1. HfZrO₄ (hafnium zirconium oxide) (P2₁, #4), F_O, ordered alloy, Wyckoff position 2a, neighbors: 2 Zr + 1 Hf + 1 O, mean distance 2.21 Å: DD-RSH-CAM distance from the F atom to its nearest neighbour, Zr (charge +1) 2.15 Å, displacement of the F atom from the lattice site (charge +1) 0.05 Å, distance from the F atom to its nearest neighbour, Zr (charge 0) 2.20 Å, displacement of the F atom from the lattice site (charge 0) 0.02 Å, distance from the F atom to its nearest neighbour, Zr (charge -1) 2.16 Å, displacement of the F atom from the lattice site (charge -1) 0.55 Å